r2SCAN meta-GGA gives Al5Rh2 [P6_3/mmc, no. 194] a temperature coefficient of resistivity at 300 K of 0.38 % per K, a resistivity ρ at T = 77 K of 2.8 micro-ohm cm, a lowest 8 nm nanowire resistivity among the three axes at 300 K of 67 micro-ohm cm, a current-weighted electron mean free path at 300 K of 24 nm, a Drude momentum relaxation time at 300 K of 33 fs and an electron thermal conductivity k_e at 300 K (WF law) of 32 W/m-K.

r²SCAN+rVV10 gives K2Se3 [Cmc2_1, no. 36] (evaluated at temperature T = 300 K) a frequency below which phonons contribute 50% of κ_L in 100 nm grains of 36 1/cm and a frequency below which phonons contribute 90% of κ_L in 100 nm grains of 78 1/cm.

r2SCAN meta-GGA gives B6GaO18ScSr6 [R-3, no. 148] a centre of the most intense infrared absorption band of 1208 1/cm, an absolute infrared intensity of the most intense band of 6854 km/mol, a total integrated IR intensity of 24157 km/mol and a largest ω_LO among the polar modes of 1346 1/cm.

r2SCAN meta-GGA gives Ag2CdSiO4 [I-4] an E_f of -1.46 eV atom⁻¹.

HSE06 with spin–orbit coupling predicts that In5Sr3 [Cmcm, no. 63] has a conductivity-to-relaxation-time ratio (undoped, c direction, 300 K) of 94 ×10¹⁸ per Ω m s, a conductivity-to-relaxation-time ratio (undoped, c direction, 600 K) of 92 ×10¹⁸ per Ω m s and a conductivity-to-relaxation-time ratio (undoped, c direction, 900 K) of 91 ×10¹⁸ per Ω m s.

r2SCAN meta-GGA predicts that RbC4O2N2H3S [C2/m] has a centre of the most intense infrared absorption band of 3074 1/cm, an absolute infrared intensity of the most intense band of 4930 km/mol, a total integrated IR intensity of 12239 km/mol and a largest ω_LO among the polar modes of 3222 1/cm.

HSE06 with spin–orbit coupling predicts that electrons as charge carriers in delafossite CuInO2 has an absolute Seebeck coefficient S(T = 300 K) at doping level N = 1e+18 cm⁻³ of -395 μV/K, an absolute Seebeck coefficient S(T = 300 K) at doping level N = 1e+19 cm⁻³ of -205 μV/K and an absolute Seebeck coefficient S(T = 300 K) at doping level N = 1e+20 cm⁻³ of -64 μV/K.

r²SCAN with spin–orbit coupling predicts that holes in SnBrCl [Pnma] has an absolute Seebeck coefficient S(T = 600 K) at doping level N = 1e+18 cm⁻³ of 747 μV/K, an absolute Seebeck coefficient S(T = 600 K) at doping level N = 1e+19 cm⁻³ of 549 μV/K, an absolute Seebeck coefficient S(T = 600 K) at doping level N = 1e+20 cm⁻³ of 351 μV/K and an absolute Seebeck coefficient S(T = 600 K) at doping level N = 1e+21 cm⁻³ of 160 μV/K.